formula & space group & system & theory & remark & result \\
\hline
amorphous SiOCN network in which 11% of the atoms are hydrogen (simulation cell Si$_{40}$O$_{40}$N$_{18}$C$_{10}$H$_{14}$) & - & one He atom, at one cell's bottleneck, in a ring of 8 Si, 1 C, 2 N and 5 O atoms, centred 2.13 Å from the nearest atom of the undisturbed glass, closest contact He to H 2.19 Å & PBE0-D3(BJ) on r²SCAN+rVV10 geometries & not checked against measurements; the glass is a bond-switching model & energy barrier for permeation from the gas phase to the highest saddle point on the most favourable path through the glass 0.04 eV; activation energy for diffusion, from the most stable site to the top of the easiest path through the glass 0.09 eV \\
monoclinic hafnium(IV) oxide & P2$_{1}$/c & palladium incorporated on the hafnium sublattice (Pd$_\text{Hf}$), charge -2, atom: Hf with 7 O at 1.95 to 2.28 Å, 4.0 Å from the defect & r2SCAN & - & net Bader charge on Hf in the ground state 2.62 e; change in Hf Bader charge relative to the perfect crystal -0.03 e \\
the reaction SiH2N(C(CH3)(NCH3))(CH3)* → SiHN(C(CH3)(NCH3))(CH3)* + H* on Si-terminated CoSi2(111) & - & - & harmonic transition-state theory on rev-vdW-DF2 & this method missed its lab check on barriers & log₁₀ of the forward rate constant k$_{f}$ (s⁻¹) at 200 °C 5.6; log₁₀ of the forward rate constant k$_{f}$ (s⁻¹) at 300 °C 6.8; log₁₀ of the forward rate constant k$_{f}$ (s⁻¹) at 400 °C 7.6; log₁₀(k_−1/s⁻¹), reverse step, per site with θ = 1 for each reacting adsorbate, T = 300 °C 6.3 \\
ferroelectric orthorhombic zirconium(IV) oxide & - & carbon incorporated on the oxygen sublattice (C$_\text{O}$), on the 4a site with 3 Zr + 1 O neighbours at a mean 2.23 Å & r2SCAN & - & μ_C in the PAW sphere at defect charge state q = +3 0.32 μB; μ_C in the PAW sphere at defect charge state q = +1 0.32 μB; μ_C in the PAW sphere at defect charge state q = -1 0.35 μB \\
otherwise H-covered Si(110) & - & reaction SiHCl3(g) → SiHCl2* + Cl* (dissociative adsorption) at two bonded surface atoms (bare Si and bare Si), 1.25 nm² cell & HSE06-D3(BJ)//r²SCAN+rVV10 with a CCSD(T) cluster correction & r2SCAN+rVV10 missed its lab check on barriers & energy barrier measured from the adsorbed state 0.28 eV; ΔE‡ measured from the infinitely separated reactants -0.14 eV; E$_{a}$,rev 2.33 eV; max(E$_{j}$ − E$_{i}$) over all states i and later states j of the reaction path 0.28 eV \\
Ni_Hf point defect in suspended monolayer 1T-HfS$_{2}$ & - & - & rev-vdW-DF2 & such values missed their lab check & charge-state transition level (2+/+) referenced to the VBM -0.36 eV; charge-state transition level (2+/+) under the CBM 1.58 eV; (+2/+1) transition level referenced to vacuum -6.88 eV; charge-state transition level (+/0) referenced to the VBM -0.78 eV; charge-state transition level (+/0) under the CBM 2.00 eV; (+1/0) transition level referenced to vacuum -7.30 eV \\
amorphous SiO$_{2}$ surface model (OH coverage = 4.1 nm⁻²) & - & band of the O-H stretch of hydrogen-bonded OH bonded to Hf and Si (one mode per cell) at the reacting site after the step O-H* + HfCl4 → O-HfCl3* + HCl, 1.5 nm² cell & PBEsol & not checked against measurements; one small patch, and a learned potential made the glass; the product may have lower forms & I$_{IR}$ per cell (E ⊥ surface) 81 km/mol \\
rutile TiO$_{2}$ with 1 Ti replaced by Y and 1 by Ta in a supercell of 8 formula units & - & lowest arrangement found, stress-free, space group Cm, the ideal rutile cell's axes a ≤ b, single domain at 0 K and fixed strain & LDA & the same calculation in r2SCAN+rVV10 missed its lab check; the cell is polar, so this may be a frozen ferroelectric's response; undoped rutile TiO2 comes out much too soft & secant permittivity along b between ±1 MV/cm 109; induced polarization along b at 1 MV/cm (stiffer sense) 9.45 μC cm⁻²; volumetric capacitive energy density at 1 MV cm⁻¹ along b, for the field sign giving the smaller induced polarization 4.50 J/cm³; field-induced polarization at 1 MV/cm along b in the softer sense 9.64 μC cm⁻²; energy storage density at 1 MV/cm along b, in the softer direction 4.67 J/cm³ \\
Al-doped HfO2/SiO2 on Si(001) & - & O atom (bonded to 1 Si at 1.63 Å, 1 Al at 1.82 Å and 1 Hf at 2.23 Å; 0.2 Å into the amorphous HfO2 from the SiO2/HfO2 interface nearest the channel's lower face) in a stack & PBEsol ΔSCF on HSE06 geometries & atoms' shifts narrowly missed their lab check; one small model of the interface; includes this model's interface dipole & O 1s XPS chemical shift referenced to the mean line in the interior of the amorphous SiO$_{2}$ above the channel 0.42 eV; initial-state part of ΔE$_{B}$(O 1s) w.r.t. the mean E$_{B}$ of interior sites in the amorphous SiO$_{2}$ atop the channel 0.79 eV; final-state shift ΔE$_{final}$(O 1s) from the mean line inside the a-SiO$_{2}$ on the upper channel surface -0.37 eV \\
clean W(110) surface & - & SiH2I2 adsorbed on a full inhibitor layer of butanethiol (bound by BuSH → C4H9* + S* + ½ H2; 2.7 per nm²), less one molecule per cell,, 1.48 nm² cell & transition-state theory on rev-vdW-DF2//r²SCAN+rVV10 & not checked against measurements; with estimated vibrations & k$_{B}$ T² d ln k$_{des}$/dT for molecular desorption at 400 °C 2.79 eV; log10 of the rate constant for non-dissociative desorption in s⁻¹ at 250 °C -9.7; log10 of the rate constant for non-dissociative desorption in s⁻¹ at 400 °C -3.6; log10 of the rate constant for non-dissociative desorption in s⁻¹ at 550 °C 0.1 \\
bare Ru(0001) & - & reaction Ru(chd)(CO)3 → Ru(chd)(CO)2* + CO* (Ru(chd)(CO)3 = tricarbonyl(1,3-cyclohexadiene)ruthenium) at a full inhibitor layer of acetylacetone (enol) (bound by Hacac → C5H7O2* + ½ H2; 2.5 per nm²), 1.57 nm² cell & rev-vdW-DF2//r²SCAN+rVV10 & not checked against measurements; the inhibitors move aside, over an unknown barrier & reaction energy from the separated reactants to the adsorbed products -1.45 eV \\
clean Co(0001) surface & - & surface Co atom (bonded to 9 Co, and to F of the adsorbate; 0.1 Å above the adsorbate-free surface's top heavy atom; one of 5 alike) beside the adsorbed product of the step MoF6 → MoF5* + F*, coverage 1.19 per nm² & RPBE ΔSCF on r²SCAN+rVV10 geometries & its lab check passed, but had no case like this; its calibration, in a metal, may not carry over; the product may have lower forms; about the mean of a spin-split line & Co 2p3/2 BE (vs. E$_{F}$, one-point calibration to experiment) 778.17 eV \\
B-substituted wurtzite AlN (4.17% cation-site substitution) & - & (0001) film at +2% biaxial strain, one quasi-random Al46B2N48 cell & PBEsol & the same calculation in r2SCAN+rVV10 missed its lab check & kt² 12.5 % \\
bare a-Al$_{2}$O$_{3}$ & - & reaction Hf(NMe2)4 → Hf(NMe2)3* + NMe2* (Hf(NMe2)4 = tetrakis(dimethylamido)hafnium) at a full inhibitor layer of (dimethylamino)trimethylsilane (bound by SiMe3(NMe2) → SiC4H12N* + CH3*; 0.9 per nm²), 1.11 nm² cell, gas at 10 Pa & transition-state theory on ωB97M-V//r²SCAN+rVV10 & not checked against measurements; an unconfirmed saddle; one patch of a glass that a learned potential made; the product can fall back, so it assumes a further step that takes 1 s; with estimated vibrations & log10 of the net turnover frequency in s⁻¹ at 150 °C, neglecting competing reactions -8.5; log10 of the net turnover frequency in s⁻¹ at 250 °C, neglecting competing reactions -10.6; log10 of the net turnover frequency in s⁻¹ at 350 °C, neglecting competing reactions -12.0 \\
the gas-phase abstraction IrH(CO)4 + H → Ir(CO)4 + H2 & - & - & transition-state theory with Eckart tunneling on r²SCAN-D4//ωB97X-D3(BJ) & not checked against measurements; strong spin-orbit coupling is left out & log10 k$_{HPL}$ at 100 °C (k in cm³/molecule/s) -9.1; log10 k$_{HPL}$ at 200 °C (k in cm³/molecule/s) -9.2; log10 k$_{HPL}$ at 300 °C (k in cm³/molecule/s) -9.3; log10 k$_{HPL}$ at 400 °C (k in cm³/molecule/s) -9.4 \\
non-crystalline InGaZnO$_{4}$ & - & O atom (bonded to 1 In, 1 Ga and 1 Zn; 2.60 Å from the defect) at interstitial H (charge -1; as H on metal; nearest metals Zn at 1.7 Å, Ga at 1.7 Å, Ga at 3.1 Å, In at 3.4 Å and In at 3.4 Å) & HSE06 on r²SCAN geometries & such values missed their lab check; a learned potential made the glass; usually not the lowest form at this charge; includes a lasting rearrangement of the glass & ¹⁷O quadrupole coupling constant (C_Q) 5.00 MHz \\
AlClI adsorbed on Al/Sc-terminated Al3Sc(111) & - & - & RPBE//rev-vdW-DF2 & the same calculation in rev-vdW-DF2 missed its lab check & formation energy w.r.t. Al(s) + HCl(g) + HI(g) + H$_{2}$(g) -2.68 eV \\
gas-phase dissociation CoCl(tmeda) → Co(tmeda) + Cl & - & tmeda: tetramethylethylenediamine & B2GP-PLYP-D3(BJ)//ωB97X-D3(BJ) & not checked against measurements; a ground state's spin is unsure; an electronic state is unsure & bond dissociation energy (BDE) at 0 K 5.60 eV \\
amorphous In-Ga oxide (In:Ga = 1:1) & - & O atom (bonded to 2 In and 1 Ga; 3.79 Å from the defect) at an O vacancy (charge +2; the missing O was bonded to 3 In and 1 Ga; nearest metals In at 2.2 Å, Ga at 2.3 Å, In at 2.5 Å, In at 2.6 Å and Ga at 3.8 Å) & r2SCAN & such values missed their lab check; a learned potential made the glass & ¹⁷O quadrupole coupling constant (C_Q) 4.66 MHz; electric field gradient asymmetry parameter 0.46 \\
elementary step AlH(CH$_{3}$)$_{2}$Br* + TiBr$_{3}$* → Al(CH$_{3}$)$_{2}$Br* + TiHBr$_{3}$* on the Al-terminated (110) surface of γ-TiAl & - & - & optB88-vdW//rev-vdW-DF2 & the same calculation in rev-vdW-DF2 missed its lab check; a bond is so stretched that an adsorbate may be little more than its pieces; close to its periodic image, so may depend on the cell's size; the barrier may be far too high, as the path may not begin at the reactant's lowest pose; only an estimate, as no saddle converged & E$_{act}$ vs. separately adsorbed reactants 0.46 eV \\
Y + Tl system (two neutral atoms in free space) & - & lowest electronic state found & scalar-relativistic r²SCAN & - & splitting between the two lowest-energy electron configurations found (R = 1.6 Å) 0.09 eV; splitting between the two lowest-energy electron configurations found (R = 1.8 Å) 0.24 eV; splitting between the two lowest-energy electron configurations found (R = 2 Å) 0.24 eV; splitting between the two lowest-energy electron configurations found (R = 2.2 Å) 0.05 eV; splitting between the two lowest-energy electron configurations found (R = 2.4 Å) 0.26 eV; splitting between the two lowest-energy electron configurations found (R = 2.6 Å) 0.34 eV \\
CoCl$_{2}$(10-14) & - & reaction CoBr* + Cl* → Co vacancy + CoClBr(g) at a top Co atom (originally bonded to 5 Cl), 1.49 nm² cell & rev-vdW-DF2//r²SCAN+rVV10 & not checked against measurements & desorption energy (E$_{des}$) of the etch product 2.14 eV \\
polar orthorhombic Hf$_{0.5}$Zr$_{0.5}$O$_{2}$ containing Ge on 6.25% of cation sites and uncompensated V_O on 3.12% of O sites & - & stress-free, one quasi-random Hf15Zr15Ge2O62 cell, single domain, axis 1 the long one and 3 along the polarization as counted from fluorite & PBEsol & not checked against measurements & C11 329 GPa; C22 332 GPa; C33 323 GPa; C23 105 GPa; C13 93 GPa; C12 123 GPa \\
HfO$_{2}$:Al (Pca2₁, Al on 12.5% of cation sites, 3.12% of O sites vacant for charge balance), dopants filling adjacent (010) cation planes in turn & - & stress-free, Hf28Al4O62 cell & r2SCAN & not checked against measurements & K$_{VRH}$ 194 GPa; polycrystalline shear modulus in the Hill approximation 99 GPa \\
gaseous Hf(NH2)(NMe2)3 & - & name: amidotris(dimethylamido)hafnium & PBE0-D3(BJ)//ωB97X-D3(BJ) & not checked against measurements & vertical IP 7.30 eV; adiabatic ionization potential 6.77 eV \\
Mo (molybdenum) & Im-3m & in biaxial tension in (110), equal strains in the plane, free along its normal & r2SCAN & - & E$_{strain}$ at 0.8% biaxial strain 2.7 meV per atom; E$_{strain}$ at 2% biaxial strain 16.4 meV per atom; E$_{strain}$ at 4% biaxial strain 61.5 meV per atom; E$_{strain}$ at 6% biaxial strain 128.8 meV per atom; E$_{strain}$ at 8% biaxial strain 211.3 meV per atom; E$_{strain}$ at 9.4% biaxial strain 275.5 meV per atom \\
free-standing Hf$_{0.5}$Zr$_{0.5}$O$_{2}$ slab (parent phase: polar orthorhombic Pca21, orientation: (111), cation layers: 5) & - & polar axis c, Hf and Zr in alternate planes, with 3 H2O taken up on each face per 45 Å² cell & r²SCAN+rVV10 & not checked against measurements & ⟨d(M–OH)⟩ for μ_2-OH on the P+ face 2.16 Å; average Bader charge of OH coordinated to 2 cations on the positively polarized surface -0.70 e; ⟨d(M–OH)⟩ for μ_3-OH on the P+ face 2.33 Å; average Bader charge of OH coordinated to 3 cations on the positively polarized surface -0.71 e; mean bond distance of H$_{2}$O with 1 neighboring cation at the surface with positive polarization charge 2.35 Å; Bader charge averaged over H$_{2}$O species bonded to 1 cation at the surface with positive bound charge -0.01 e \\
glassy Na$_{2}$Si$_{2}$O$_{5}$ & - & reaction Si-O + H2O → Si-OH + H-O of one molecule with one Si-O bond, at one 1.67 Å bond picked for a low product, with the attacked Si bonded to 4 O, and the leaving O to 2 Si and 1 Na at angles of 92° and 150° to the bond & r²SCAN+rVV10 & not checked against measurements; a learned potential made the glass; other bonds change too; the search is unsure in glasses with a metal & energy of the molecular precursor state relative to the gas-phase molecule plus the empty glass -0.22 eV \\
Ir(211) with adsorbed SiOC(CH$_{3}$)(CHC(CH$_{3}$)(O)) & - & - & RPBE//rev-vdW-DF2 & the same calculation in rev-vdW-DF2 missed its lab check & formation energy (gas-phase reference states: CH$_{4}$, H$_{2}$O, SiH$_{4}$, H$_{2}$) 3.34 eV \\
amorphous In-Ga-Zn oxide (In:Ga:Zn = 5:1:6) & - & O atom (bonded to 2 In and 2 Zn; 3.82 Å from the defect) at an O vacancy holding one H (charge +1; as H on metal; the missing O was bonded to 1 In, 1 Ga and 1 Zn; nearest metals Ga at 1.8 Å, In at 2.0 Å, Zn at 2.8 Å, In at 3.4 Å and Zn at 3.7 Å) & r2SCAN & not checked against measurements; a learned potential made the glass; without the cell's charged background, about 0.2 eV higher per unit of positive charge; with the core hole its sign may differ & initial-state O 1s core-level shift (CLS) from the mean O binding energy in the defect-free film -0.14 eV; initial-state O 1s core-level shift (CLS) from the same atom's binding energy in the pristine structure 0.04 eV \\
gas-phase electron-impact dissociative ionization SeO$_{2}$F + e⁻ → O⁺ + SeOF + 2e⁻ & - & - & r²SCAN-D4//ωB97X-D3(BJ) & not checked against measurements & thermochemical onset at 0 K 16.41 eV \\
SiO$_{2}$/Si(110) interface & - & O atom (bonded to 2 Si at 1.61 to 1.64 Å with an angle of 153°; 0.4 Å into the amorphous SiO2 from the interface) in a stack & PBEsol ΔSCF on HSE06 geometries & atoms' shifts narrowly missed their lab check; one small model of the interface & O 1s binding energy shift relative to the average inside the amorphous SiO$_{2}$ -0.96 eV; initial-state contribution to the O 1s core-level shift relative to the mean line inside the amorphous SiO$_{2}$ 0.02 eV; screening contribution to the O 1s binding energy shift relative to the average in the amorphous SiO$_{2}$ interior -0.98 eV \\